Computed values

At the HSE06 level, a sheet of NpSO5 (biaxially strained in plane by +1.2%) shows a calculated energy band gap of 3.0 eV.
According to r2SCAN+D3(BJ), cadmium tin oxide (CdSnO2) (Pmm2) (at a pressure of 8 GPa) has an electron effective mass of 0.28 m0.